{"compound": "SnF2 (tin(II) fluoride)", "space_group": "P41212", "method": "HSE06", "n-type Fermi surface complexity factor N_v*K* from HSE06": 2.7, "HSE06 electron effective mass along the lightest direction [m0]": 0.71, "m_e* (HSE06, heaviest direction) [m0]": 0.94, "minimum same-k energy spacing from the lowest conduction band to the next near the conduction band minimum in HSE06 [eV]": 0.00, "assured N_v*K* for electrons (HSE06)": 2.7, "assured electron density-of-states effective mass (HSE06) [m0]": 1.65}
{"compound": "spinel ZnIn2O4", "space_group": "Fd-3m", "method": "HSE06", "n-type Fermi surface complexity factor N_v*K* from HSE06": 1, "HSE06 electron effective mass along the lightest direction [m0]": 0.24, "m_e* (HSE06, heaviest direction) [m0]": 0.24, "assured N_v*K* for electrons (HSE06)": 1, "assured electron density-of-states effective mass (HSE06) [m0]": 0.24, "minimum vertical separation between the two lowest conduction bands near the CBM (HSE06, up to 5 eV) [eV]": 3.63}
{"compound": "CaSiTeO6", "space_group": "P312", "method": "HSE06", "n-type Fermi surface complexity factor N_v*K* from HSE06": 1, "HSE06 electron effective mass along the lightest direction [m0]": 0.48, "m_e* (HSE06, heaviest direction) [m0]": 0.82, "assured N_v*K* for electrons (HSE06)": 1, "assured electron density-of-states effective mass (HSE06) [m0]": 0.56, "minimum vertical separation between the two lowest conduction bands near the CBM (HSE06, up to 5 eV) [eV]": 3.76}
{"compound": "CuGa3As2Te2", "space_group": "P-4m2", "method": "HSE06", "n-type Fermi surface complexity factor N_v*K* from HSE06": 1.1, "HSE06 electron effective mass along the lightest direction [m0]": 0.11, "m_e* (HSE06, heaviest direction) [m0]": 0.12, "minimum same-k energy spacing from the lowest conduction band to the next near the conduction band minimum in HSE06 [eV]": 0.56, "assured N_v*K* for electrons (HSE06)": 0.9, "assured electron density-of-states effective mass (HSE06) [m0]": 0.08}
{"compound": "SrAs2S4", "space_group": "P1", "method": "HSE06", "n-type Fermi surface complexity factor N_v*K* from HSE06": 3.3, "HSE06 electron effective mass along the lightest direction [m0]": 0.16, "m_e* (HSE06, heaviest direction) [m0]": 1.91, "minimum same-k energy spacing from the lowest conduction band to the next near the conduction band minimum in HSE06 [eV]": 0.50, "assured N_v*K* for electrons (HSE06)": 3.3, "assured electron density-of-states effective mass (HSE06) [m0]": 0.87}
{"compound": "PbIn2S4", "space_group": "Pnma", "method": "HSE06", "n-type Fermi surface complexity factor N_v*K* from HSE06": 2.9, "HSE06 electron effective mass along the lightest direction [m0]": 0.67, "m_e* (HSE06, heaviest direction) [m0]": 1.09, "minimum same-k energy spacing from the lowest conduction band to the next near the conduction band minimum in HSE06 [eV]": 0.00, "assured N_v*K* for electrons (HSE06)": 2.9, "assured electron density-of-states effective mass (HSE06) [m0]": 1.72}
{"compound": "spinel magnesium indium sulfide", "method": "HSE06", "n-type Fermi surface complexity factor N_v*K* from HSE06": 2.3, "HSE06 electron effective mass along the lightest direction [m0]": 0.40, "m_e* (HSE06, heaviest direction) [m0]": 0.40, "minimum same-k energy spacing from the lowest conduction band to the next near the conduction band minimum in HSE06 [eV]": 0.01, "assured N_v*K* for electrons (HSE06)": 2.3, "assured electron density-of-states effective mass (HSE06) [m0]": 0.69}
{"compound": "Ag3PSe4", "space_group": "Pmn21", "method": "HSE06", "n-type Fermi surface complexity factor N_v*K* from HSE06": 0.9, "HSE06 electron effective mass along the lightest direction [m0]": 0.19, "m_e* (HSE06, heaviest direction) [m0]": 0.23, "minimum same-k energy spacing from the lowest conduction band to the next near the conduction band minimum in HSE06 [eV]": 0.75, "assured N_v*K* for electrons (HSE06)": 0.9, "assured electron density-of-states effective mass (HSE06) [m0]": 0.20}
{"compound": "Cu2ZnSiSe2S2", "space_group": "C2", "method": "HSE06", "n-type Fermi surface complexity factor N_v*K* from HSE06": 0.9, "HSE06 electron effective mass along the lightest direction [m0]": 0.20, "m_e* (HSE06, heaviest direction) [m0]": 0.23, "minimum same-k energy spacing from the lowest conduction band to the next near the conduction band minimum in HSE06 [eV]": 0.59, "assured N_v*K* for electrons (HSE06)": 0.9, "assured electron density-of-states effective mass (HSE06) [m0]": 0.20}
{"compound": "NdZnSbO", "space_group": "P4/nmm", "method": "HSE06", "remark": "without spin-orbit coupling", "n-type Fermi surface complexity factor N_v*K* from HSE06": 1.8, "HSE06 electron effective mass along the lightest direction [m0]": 0.14, "m_e* (HSE06, heaviest direction) [m0]": 1.59, "minimum same-k energy spacing from the lowest conduction band to the next near the conduction band minimum in HSE06 [eV]": 0.76, "assured N_v*K* for electrons (HSE06)": 1.8, "assured electron density-of-states effective mass (HSE06) [m0]": 0.29}
{"compound": "AgMgGaSe3", "space_group": "Cm", "method": "HSE06", "n-type Fermi surface complexity factor N_v*K* from HSE06": 1, "HSE06 electron effective mass along the lightest direction [m0]": 0.13, "m_e* (HSE06, heaviest direction) [m0]": 0.21, "minimum same-k energy spacing from the lowest conduction band to the next near the conduction band minimum in HSE06 [eV]": 1.98, "assured N_v*K* for electrons (HSE06)": 1, "assured electron density-of-states effective mass (HSE06) [m0]": 0.17}
{"compound": "SrGe2 (strontium digermanide)", "space_group": "Pnma", "method": "HSE06", "n-type Fermi surface complexity factor N_v*K* from HSE06": 5.2, "HSE06 electron effective mass along the lightest direction [m0]": 0.20, "m_e* (HSE06, heaviest direction) [m0]": 1.70, "minimum same-k energy spacing from the lowest conduction band to the next near the conduction band minimum in HSE06 [eV]": 0.00, "assured N_v*K* for electrons (HSE06)": 5.1, "assured electron density-of-states effective mass (HSE06) [m0]": 1.17}